PBE gives Ag4CuNiSn2 (space group Pm) (+0.8% biaxial strain in the (100) plane) a lattice constant a of 5.188 Å, a lattice constant b of 4.645 Å, a lattice constant c of 5.874 Å, a density of 9.289 g/cm³, a mean distance to the nearest neighbour of 2.760 Å and a shortest distance from Ni to its first shell of neighbours of 2.702 Å.